When PdGeO4 [C2/m] is calculated with r2SCAN+rVV10, the O 2p PDOS per atom integrated over occupied states is 4.8 and the occupied O 2p band center relative to the valence band maximum is -3.10 eV.
When Ce2PdS4 [Fdd2] is calculated with DFT-r2SCAN, the bandgap pressure coefficient αP is 20.0 meV/GPa, the theoretical dE_g/d ln V is -1.40 eV, the theoretical volume deformation potential of the minimum direct band gap is -1.41 eV, the logarithmic derivative of the magnetic moment with respect to volume is 17.8 and the B is 70.1 GPa.